Computed values

crystal & symmetry & case & theory & remark & theoretical energy gap [eV] & expt. \\
\hline
Pd2AsTe & P-6m2 & (11-20) surface, 6.0 Å film & HSE06 hybrid DFT & - & 0.00 & - \\
TaW$_{3}$ & - & (010) film, ~9 Å slab cut parallel to {110} of the cubic parent structure, with Nb occupying the outermost Ta sites & HSE06 hybrid DFT & - & 0.00 & - \\
InO$_{3}$Ta (110) & C2/m & 12.5 Å thick layer & MS1 & - & 1.90 & - \\
CoGaSc$_{2}$ & - & (110) film, ~9 Å thick, outermost Ga replaced by Al & HSEsol & - & 0.00 & - \\
V$_{4}$W$_{5}$ (001) & C2/m & 13.0 Å thick layer & HSE06 hybrid DFT & - & 0.00 & - \\
Ag$_{2}$AuIn$_{2}$Pd$_{2}$ (110) & C2/m & 11.3 Å thick layer & HSE06 hybrid DFT & - & 0.00 & - \\
(10-10) Rb$_2$LiCrI$_6$ surface & P-3m1, #164 & film thickness 6.8 Å & HSE06 hybrid DFT & - & 2.12 & - \\
potassium hexafluoronickelate (111) & Fm-3m & 14.0 Å thick layer & HSE06 hybrid DFT & - & 4.74 & - \\
Co$_{3}$Ru$_{2}$ & - & (100) film, ~11 Å slab cut parallel to {211} of the cubic parent structure, with Fe occupying the outermost Ru sites & HISS & - & 0.00 & - \\
Ta4WC5 & C2/m & - & vdW-DF-cx & - & 0.00 & - \\
YMnFeGe2 & I-4m2 & (100) surface, 5.8 Å film & DFT (PBEsol) & - & 0.00 & - \\
AlAuNb & I4mm & - & WC & - & 0.00 & - \\
Ti2NiSi2 & P4/mbm & - & r2SCAN meta-GGA & - & 0.00 & - \\
cadmium(II) oxide (0001) & P6$_{3}$/mmc & 9.5 Å thick layer & HSE12 & - & 2.05 & CdO (Fm-3m): optical gap 2.29 eV (polycrystal, direct, Burstein-shifted, electron concentration 0.9 to 1.6e20 cm-3, photocurrent quantum yield spectra) \\
H$_{2}$Ra$_{2}$Te & - & (101) film, around 8 Å in thickness, indices relative to the ordered structure's axes, outermost H exchanged for F & HSE06 hybrid DFT & - & 2.08 & - \\
Mn$_{2}$SbTi & Fm-3m & - & vdW-DF2 & - & 0.00 & - \\
Pd$_{8}$PtSn$_{2}$ & Immm & - & HISS & - & 0.00 & - \\
AuCu$_{2}$In$_{4}$ & C2/m & - & HSE06 hybrid DFT & - & 0.00 & - \\
Al$_{3}$Mn$_{2}$Si$_{2}$ & Cm & - & HSE06 hybrid DFT & - & 0.00 & - \\
SnV$_{2}$W$_{6}$ & Immm & - & r2SCAN meta-GGA & - & 0.00 & - \\
NbPd$_{2}$ (010) & Immm & 9.8 Å thick layer & HSE06 hybrid DFT & - & 0.00 & - \\
Ag$_{2}$S$_{3}$SeTl$_{2}$ & P1 & - & r2SCAN meta-GGA & - & 0.00 & - \\
Al$_{2}$Ga$_{3}$P$_{2}$Sb$_{3}$ & Cm & - & HSE06 hybrid DFT & - & 1.22 & - \\
Pd2Al & I4/mmm & (110) surface, 14.5 Å film & HSE06 hybrid DFT & - & 0.00 & - \\
Mo$_{2}$NbW (110) & F-43m & 9.0 Å thick layer & HISS & - & 0.00 & - \\
Co$_{2}$Ga$_{5}$La (010) & Immm & 6.8 Å thick layer & HSE03 & - & 0.00 & - \\
Al$_{3}$Ni$_{2}$Ta & P4/mmm & - & DFT (PBEsol) & - & 0.00 & - \\
AlAs$_{3}$In$_{4}$N$_{2}$ (11-20) & R3m & 5.9 Å thick layer & HSE06 hybrid DFT & - & 1.03 & - \\
copper(II) tantalate (100) & Imm2 & 8.5 Å thick layer & r2SCAN meta-GGA & - & 0.99 & bulk CuTa2O6 (phase not stated): band gap 2.4 eV \\
AuBa$_{2}$IO$_{2}$ (11-20) & R-3m & 4.3 Å thick layer & HSE06 hybrid DFT & - & 3.31 & - \\
CrPt5 & P4/mmm & (110) surface, 7.7 Å film & DFT (PBEsol) & doubtful & 0.00 & - \\
MgTl2SiTe4 & I-42m & - & r2SCAN+SOC & - & 0.76 & - \\